Simulation summary

formula & space group & case & theory & remark & result \\
\hline
hexagonal SnAgSc & P-62m & after r2SCAN structural relaxation & r2SCAN + Boltzmann transport with a constant mean free path & this method missed its lab check; the bands' parts of the mean Hall coefficient nearly cancel, so unequal scattering could change even its sign; so anisotropic that a polycrystal's value can lie far from the mean & ordinary weak-field Hall coefficient at 295 K (negative if electron-like) (field along a) -19.8 ×10⁻¹⁰ m³/C; ordinary weak-field Hall coefficient at 295 K (negative if electron-like) (field along c) 47.4 ×10⁻¹⁰ m³/C; ordinary weak-field Hall coefficient at 295 K (negative if electron-like) (averaged over directions) 2.63 ×10⁻¹⁰ m³/C \\
Ti2Pd3 & Cmcm & r2SCAN structure, axes c < b < a & PBEsol + Boltzmann transport with a constant relaxation time & the same calculation in r2SCAN missed its lab check on Hall coefficients for a constant mean free path; the mean Hall coefficient's sign depends on the scattering that is assumed & ordinary weak-field Hall coefficient at 295 K (negative if electron-like) (field along a) 1.41 ×10⁻¹⁰ m³/C; ordinary weak-field Hall coefficient at 295 K (negative if electron-like) (field along b) -1.94 ×10⁻¹⁰ m³/C; ordinary weak-field Hall coefficient at 295 K (negative if electron-like) (field along c) -5.10 ×10⁻¹⁰ m³/C; ordinary weak-field Hall coefficient at 295 K (negative if electron-like) (averaged over directions) -1.88 ×10⁻¹⁰ m³/C \\
orthorhombic NiTaTe$_{2}$ & Pmna & crystal structure from r²SCAN, lattice constants ordered c < b < a & LAK + Boltzmann transport with a constant relaxation time & the same calculation in r2SCAN missed its lab check on Hall coefficients for a constant mean free path; without dispersion, so weakly bound layers or chains may lie too far apart; so anisotropic that a polycrystal's value can lie far from the mean & ordinary weak-field Hall coefficient at 295 K (negative if electron-like) (field along a) -9.01 ×10⁻¹⁰ m³/C; ordinary weak-field Hall coefficient at 295 K (negative if electron-like) (field along b) 5.01 ×10⁻¹⁰ m³/C; ordinary weak-field Hall coefficient at 295 K (negative if electron-like) (field along c) -16.5 ×10⁻¹⁰ m³/C; ordinary weak-field Hall coefficient at 295 K (negative if electron-like) (averaged over directions) -6.84 ×10⁻¹⁰ m³/C \\
Y3PbC & Pm-3m & r2SCAN structure & HSE06 + Boltzmann transport with a constant mean free path & the same calculation in r2SCAN missed its lab check & ordinary weak-field Hall coefficient at 295 K (negative if electron-like) -7.96 ×10⁻¹⁰ m³/C \\
Mg2Tl & P-62m & r2SCAN structure & r2SCAN + spin-orbit coupling + Boltzmann transport with a constant mean free path & the same calculation in r2SCAN missed its lab check; a component's sign depends on the scattering that is assumed & ordinary weak-field Hall coefficient at 295 K (negative if electron-like) (field along a) 1.26 ×10⁻¹⁰ m³/C; ordinary weak-field Hall coefficient at 295 K (negative if electron-like) (field along c) -2.53 ×10⁻¹⁰ m³/C; ordinary weak-field Hall coefficient at 295 K (negative if electron-like) (averaged over directions) -0.004 ×10⁻¹⁰ m³/C \\
orthorhombic PdTiSi & Pnma & r²SCAN meta-GGA geometry, axes labelled c, a, b from longest to shortest & LAK + Boltzmann transport with a constant relaxation time & the same calculation in r2SCAN missed its lab check on Hall coefficients for a constant mean free path; a component's sign depends on the scattering that is assumed & ordinary weak-field Hall coefficient at 295 K (negative if electron-like) (field along a) -22.5 ×10⁻¹⁰ m³/C; ordinary weak-field Hall coefficient at 295 K (negative if electron-like) (field along b) 56.0 ×10⁻¹⁰ m³/C; ordinary weak-field Hall coefficient at 295 K (negative if electron-like) (field along c) -18.5 ×10⁻¹⁰ m³/C; ordinary weak-field Hall coefficient at 295 K (negative if electron-like) (averaged over directions) 5.01 ×10⁻¹⁰ m³/C \\
BaSn5 & P6/mmm & r2SCAN structure & r2SCAN + Boltzmann transport with a constant mean free path & this method missed its lab check; the bands' parts of the mean Hall coefficient nearly cancel, so unequal scattering could change even its sign; so anisotropic that a polycrystal's value can lie far from the mean & ordinary weak-field Hall coefficient at 295 K (negative if electron-like) (field along a) 1.13 ×10⁻¹⁰ m³/C; ordinary weak-field Hall coefficient at 295 K (negative if electron-like) (field along c) -0.129 ×10⁻¹⁰ m³/C; ordinary weak-field Hall coefficient at 295 K (negative if electron-like) (averaged over directions) 0.708 ×10⁻¹⁰ m³/C \\
tetragonal Rh$_{2}$YSi$_{2}$ & I4/mmm & after r2SCAN structural relaxation & PBEsol + Boltzmann transport with a constant mean free path & the same calculation in r2SCAN missed its lab check & ordinary weak-field Hall coefficient at 295 K (negative if electron-like) (field along a) 4.25 ×10⁻¹⁰ m³/C; ordinary weak-field Hall coefficient at 295 K (negative if electron-like) (field along c) 0.812 ×10⁻¹⁰ m³/C; ordinary weak-field Hall coefficient at 295 K (negative if electron-like) (averaged over directions) 3.10 ×10⁻¹⁰ m³/C \\
orthorhombic Ru$_{5}$Si$_{3}$ & Pbam & r²SCAN geometry, c < a < b setting & PBEsol + Boltzmann transport with a constant mean free path & the same calculation in r2SCAN missed its lab check; the mean Hall coefficient's sign depends on the scattering that is assumed; so anisotropic that a polycrystal's value can lie far from the mean & ordinary weak-field Hall coefficient at 295 K (negative if electron-like) (field along a) 0.581 ×10⁻¹⁰ m³/C; ordinary weak-field Hall coefficient at 295 K (negative if electron-like) (field along b) 1.71 ×10⁻¹⁰ m³/C; ordinary weak-field Hall coefficient at 295 K (negative if electron-like) (field along c) -1.04 ×10⁻¹⁰ m³/C; ordinary weak-field Hall coefficient at 295 K (negative if electron-like) (averaged over directions) 0.418 ×10⁻¹⁰ m³/C \\
orthorhombic BaGe & Cmcm & r²SCAN geometry, c < a < b setting & LAK + Boltzmann transport with a constant mean free path & the same calculation in r2SCAN missed its lab check; the mean Hall coefficient's sign depends on the scattering that is assumed; so anisotropic that a polycrystal's value can lie far from the mean & ordinary weak-field Hall coefficient at 295 K (negative if electron-like) (field along a) -66.4 ×10⁻¹⁰ m³/C; ordinary weak-field Hall coefficient at 295 K (negative if electron-like) (field along b) 42.5 ×10⁻¹⁰ m³/C; ordinary weak-field Hall coefficient at 295 K (negative if electron-like) (field along c) -66.7 ×10⁻¹⁰ m³/C; ordinary weak-field Hall coefficient at 295 K (negative if electron-like) (averaged over directions) -30.2 ×10⁻¹⁰ m³/C \\
orthorhombic Au$_{4}$Zr & Pnma & r²SCAN meta-GGA geometry, axes labelled c, a, b from longest to shortest & HSE06 + Boltzmann transport with a constant relaxation time & the same calculation in r2SCAN missed its lab check on Hall coefficients for a constant mean free path & ordinary weak-field Hall coefficient at 295 K (negative if electron-like) (field along a) -6.07 ×10⁻¹⁰ m³/C; ordinary weak-field Hall coefficient at 295 K (negative if electron-like) (field along b) -9.03 ×10⁻¹⁰ m³/C; ordinary weak-field Hall coefficient at 295 K (negative if electron-like) (field along c) -4.37 ×10⁻¹⁰ m³/C; ordinary weak-field Hall coefficient at 295 K (negative if electron-like) (averaged over directions) -6.49 ×10⁻¹⁰ m³/C \\
T′-PdLa$_{2}$O$_{4}$ & I4/mmm & after r2SCAN structural relaxation & r2SCAN + spin-orbit coupling + Boltzmann transport with a constant relaxation time & the same calculation in r2SCAN missed its lab check on Hall coefficients for a constant mean free path; it has a gap, or nearly one, in some functional, so may be no metal; the mean Hall coefficient's sign depends on the scattering that is assumed; may not be converged; so anisotropic that a polycrystal's value can lie far from the mean; numerically unsure, as it hardly conducts in one direction & ordinary weak-field Hall coefficient at 295 K (negative if electron-like) (field along a) -0.239 ×10⁻¹⁰ m³/C; ordinary weak-field Hall coefficient at 295 K (negative if electron-like) (field along c) -35.7 ×10⁻¹⁰ m³/C; ordinary weak-field Hall coefficient at 295 K (negative if electron-like) (averaged over directions) -12.1 ×10⁻¹⁰ m³/C \\
Lu2CoGa8 & P4/mmm & r2SCAN structure & HSE06 + Boltzmann transport with a constant mean free path & the same calculation in r2SCAN missed its lab check; so anisotropic that a polycrystal's value can lie far from the mean & ordinary weak-field Hall coefficient at 295 K (negative if electron-like) (field along a) -3.04 ×10⁻¹⁰ m³/C; ordinary weak-field Hall coefficient at 295 K (negative if electron-like) (field along c) -3.22 ×10⁻¹⁰ m³/C; ordinary weak-field Hall coefficient at 295 K (negative if electron-like) (averaged over directions) -3.10 ×10⁻¹⁰ m³/C \\
TaNiAs & Pnma & r2SCAN structure, axes b < a < c & PBEsol + Boltzmann transport with a constant relaxation time & the same calculation in r2SCAN missed its lab check on Hall coefficients for a constant mean free path; a component's sign depends on the scattering that is assumed & ordinary weak-field Hall coefficient at 295 K (negative if electron-like) (field along a) 15.9 ×10⁻¹⁰ m³/C; ordinary weak-field Hall coefficient at 295 K (negative if electron-like) (field along b) 46.2 ×10⁻¹⁰ m³/C; ordinary weak-field Hall coefficient at 295 K (negative if electron-like) (field along c) -0.906 ×10⁻¹⁰ m³/C; ordinary weak-field Hall coefficient at 295 K (negative if electron-like) (averaged over directions) 20.4 ×10⁻¹⁰ m³/C \\
KAu4In2 & I4/mcm & r2SCAN structure & HSE06 + Boltzmann transport with a constant relaxation time & the same calculation in r2SCAN missed its lab check on Hall coefficients for a constant mean free path; so anisotropic that a polycrystal's value can lie far from the mean & ordinary weak-field Hall coefficient at 295 K (negative if electron-like) (field along a) -1.36 ×10⁻¹⁰ m³/C; ordinary weak-field Hall coefficient at 295 K (negative if electron-like) (field along c) 8.00 ×10⁻¹⁰ m³/C; ordinary weak-field Hall coefficient at 295 K (negative if electron-like) (averaged over directions) 1.76 ×10⁻¹⁰ m³/C \\
tetragonal Pd$_{2}$BaAs$_{2}$ & I4/mmm & after r2SCAN structural relaxation & PBEsol + Boltzmann transport with a constant relaxation time & the same calculation in r2SCAN missed its lab check on Hall coefficients for a constant mean free path; a component's sign depends on the scattering that is assumed; so anisotropic that a polycrystal's value can lie far from the mean & ordinary weak-field Hall coefficient at 295 K (negative if electron-like) (field along a) 2.43 ×10⁻¹⁰ m³/C; ordinary weak-field Hall coefficient at 295 K (negative if electron-like) (field along c) 3.18 ×10⁻¹⁰ m³/C; ordinary weak-field Hall coefficient at 295 K (negative if electron-like) (averaged over directions) 2.68 ×10⁻¹⁰ m³/C \\
cubic Zn$_{7}$Ru$_{9}$Sb$_{8}$ & Fm-3m & after r2SCAN structural relaxation & PBEsol + Boltzmann transport with a constant mean free path & the same calculation in r2SCAN missed its lab check; the mean Hall coefficient's sign depends on the scattering that is assumed & ordinary weak-field Hall coefficient at 295 K (negative if electron-like) 3.90 ×10⁻¹⁰ m³/C \\
orthorhombic NiMo$_{2}$B$_{2}$ & - & r2SCAN-relaxed structure, a < b < c & r2SCAN + spin-orbit coupling + Boltzmann transport with a constant relaxation time & the same calculation in r2SCAN missed its lab check on Hall coefficients for a constant mean free path & ordinary weak-field Hall coefficient at 295 K (negative if electron-like) (field along a) 3.61 ×10⁻¹⁰ m³/C; ordinary weak-field Hall coefficient at 295 K (negative if electron-like) (field along b) -6.08 ×10⁻¹⁰ m³/C; ordinary weak-field Hall coefficient at 295 K (negative if electron-like) (field along c) 2.71 ×10⁻¹⁰ m³/C; ordinary weak-field Hall coefficient at 295 K (negative if electron-like) (averaged over directions) 0.082 ×10⁻¹⁰ m³/C \\
orthorhombic BiCu & Pmma & r²SCAN meta-GGA geometry, axes labelled c, a, b from longest to shortest & LAK + Boltzmann transport with a constant mean free path & the same calculation in r2SCAN missed its lab check; without dispersion, so weakly bound layers or chains may lie too far apart; so anisotropic that a polycrystal's value can lie far from the mean & ordinary weak-field Hall coefficient at 295 K (negative if electron-like) (field along a) 3.29 ×10⁻¹⁰ m³/C; ordinary weak-field Hall coefficient at 295 K (negative if electron-like) (field along b) -7.07 ×10⁻¹⁰ m³/C; ordinary weak-field Hall coefficient at 295 K (negative if electron-like) (field along c) 1.35 ×10⁻¹⁰ m³/C; ordinary weak-field Hall coefficient at 295 K (negative if electron-like) (averaged over directions) -0.811 ×10⁻¹⁰ m³/C \\
tetragonal AuHf & P4/nmm & after r2SCAN structural relaxation & LAK + Boltzmann transport with a constant relaxation time & the same calculation in r2SCAN missed its lab check on Hall coefficients for a constant mean free path; a component's sign depends on the scattering that is assumed & ordinary weak-field Hall coefficient at 295 K (negative if electron-like) (field along a) -0.387 ×10⁻¹⁰ m³/C; ordinary weak-field Hall coefficient at 295 K (negative if electron-like) (field along c) 2.15 ×10⁻¹⁰ m³/C; ordinary weak-field Hall coefficient at 295 K (negative if electron-like) (averaged over directions) 0.458 ×10⁻¹⁰ m³/C \\
tetragonal Ni$_{16}$La$_{7}$ & I-42m & after r2SCAN structural relaxation & HSE06 + Boltzmann transport with a constant mean free path & the same calculation in r2SCAN missed its lab check & ordinary weak-field Hall coefficient at 295 K (negative if electron-like) (field along a) 9.21 ×10⁻¹⁰ m³/C; ordinary weak-field Hall coefficient at 295 K (negative if electron-like) (field along c) 13.8 ×10⁻¹⁰ m³/C; ordinary weak-field Hall coefficient at 295 K (negative if electron-like) (averaged over directions) 10.7 ×10⁻¹⁰ m³/C \\
rhombohedral ZrBr & R-3m & after r2SCAN structural relaxation & LAK + Boltzmann transport with a constant mean free path & the same calculation in r2SCAN missed its lab check; without dispersion, so weakly bound layers or chains may lie too far apart; its Fermi surface is small, so slight doping could change this greatly; it has a gap, or nearly one, in some functional, so may be no metal; the mean Hall coefficient's sign depends on the scattering that is assumed; so anisotropic that a polycrystal's value can lie far from the mean; numerically unsure, as it hardly conducts in one direction & ordinary weak-field Hall coefficient at 295 K (negative if electron-like) (field along a) -256 ×10⁻¹⁰ m³/C; ordinary weak-field Hall coefficient at 295 K (negative if electron-like) (field along c) 298 ×10⁻¹⁰ m³/C; ordinary weak-field Hall coefficient at 295 K (negative if electron-like) (averaged over directions) -71.3 ×10⁻¹⁰ m³/C \\
Ca3Al2Si2 & Immm & r2SCAN structure, axes a < b < c & r2SCAN + Boltzmann transport with a constant mean free path & this method missed its lab check; a component's sign depends on the scattering that is assumed; so anisotropic that a polycrystal's value can lie far from the mean & ordinary weak-field Hall coefficient at 295 K (negative if electron-like) (field along a) 2.16 ×10⁻¹⁰ m³/C; ordinary weak-field Hall coefficient at 295 K (negative if electron-like) (field along b) 0.310 ×10⁻¹⁰ m³/C; ordinary weak-field Hall coefficient at 295 K (negative if electron-like) (field along c) 4.36 ×10⁻¹⁰ m³/C; ordinary weak-field Hall coefficient at 295 K (negative if electron-like) (averaged over directions) 2.28 ×10⁻¹⁰ m³/C \\
Au & - & after r2SCAN structural relaxation & r2SCAN + Boltzmann transport with a constant mean free path & this method missed its lab check & ordinary weak-field Hall coefficient at 295 K (negative if electron-like) -0.699 ×10⁻¹⁰ m³/C \\